Formula; Space group; Case; Method; Remark; E(pair) − E(isolated defects) [eV]
Rh8Al7Sb; Fd-3m, cubic; dopants far apart; DFT-HSE06; doubtful: it includes the strain energy of another functional's geometry; -0.130
Co8Ga7Ni; Fd-3m; far pair; DFT-r2SCAN; doubtful: the cells may be in different spin or electronic states, so their differences needn't come from the stated change; -0.520
Bi3Sb9Se10Cl2Te6; P1, triclinic; dopants far apart; OFR2; doubtful: it includes the strain energy of another functional's geometry; -0.222
BaSr5TiO8; P1, triclinic; two solute atoms near each other; CAM-B3LYP; doubtful: it includes the strain energy of another functional's geometry; -0.117
Cs4LiNi5S8; Pm; close pair; r2SCAN+rVV10; doubtful: it includes the strain energy of another functional's geometry; 0.626
Y7LuAsP3Te4; Cm, monoclinic; two solute atoms near each other; DFT-HSE06; doubtful: it includes the strain energy of another functional's geometry; 0.007
Cd9Hg6Te2Se13; Cm, monoclinic; dopants far apart; Stillinger-Weber (force field); -; -0.186
Ga5SnP2As2Sb2; Cm, monoclinic; pair arrangement: intermediate; OFR2; doubtful: it includes the strain energy of another functional's geometry; -0.073